{"compound": "amorphous Ga-Zn oxide (Ga:Zn = 1:2)", "system": "48 Zn atoms, defect-free, quenched sample 5", "method": "r2SCAN", "remark": "not checked against measurements; a learned potential made the glass", "initial-state contribution to the zinc 1s binding-energy shift, averaged over the 3 atoms bonded to 3 O and referenced to the average of all zinc atoms [eV]": 0.68, "initial-state contribution to the zinc 1s binding-energy shift, averaged over the 43 atoms bonded to 4 O and referenced to the average of all zinc atoms [eV]": -0.05}